DFT results

We ran optB86b-vdW on r2SCAN geometries on Nb solute in Mo3Al (space group No. 223) (chemical potentials bounded by the elemental phases or spontaneous vacancy formation, competing compounds not considered) (remark: the same calculation in r2SCAN missed its lab check; this route is in doubt) and found that its activation energy for Mo-vacancy-mediated diffusion at equilibrium under Mo-rich conditions, referenced to the most stable site is 6.51 eV and its equilibrium activation energy for diffusion by the Mo vacancy mechanism, relative to its most stable site (Al-rich limit) is 6.21 eV.

When a tungsten atom occupying an aluminum lattice site (W(Al)) in 2H-AlN (charge 0, spin 3/2, about Cs symmetry, nucleus: Al with 4 N at 1.86 to 1.90 Å, 3.31 Å from the atom with the most spin, mean of 2 alike) is calculated with HSE06 (remark: the ground state is unsure; the isotropic part lacks core polarization), the aluminum-27 A-tensor principal value closest to zero is 5.87 MHz, the ²⁷Al principal hyperfine constant Aii (middle in magnitude) is 6.42 MHz and the largest-magnitude principal value of the ²⁷Al hyperfine tensor is 7.59 MHz.

When an extra Ta atom in hydrogenated amorphous silicon carbonitride (SiCN:H) with 39% H (charge 0, mean over cells' lowest sites) is calculated with r²SCAN (remark: not checked against measurements; the glass is a bond-switching model), the insertion energy relative to bulk Ta is 2.10 eV and the solution energy relative to an isolated Ta atom is -5.82 eV.

When Ba-substituted m-phase ZrO2 (P21/c) with a Ba cation fraction of 6.25% and a compensating O-vacancy fraction of 3.12% (lattice-matched to the polar phase's (111) plane under +2% biaxial strain, own minimum-energy orientation, cation disorder from a single Zr30Ba2O62 SQS) is calculated with GGA-PBEsol (remark: not checked against measurements; the polar phase is strongly distorted), the ΔE relative to the polar Pca2_1 film is -5.5 meV per formula unit.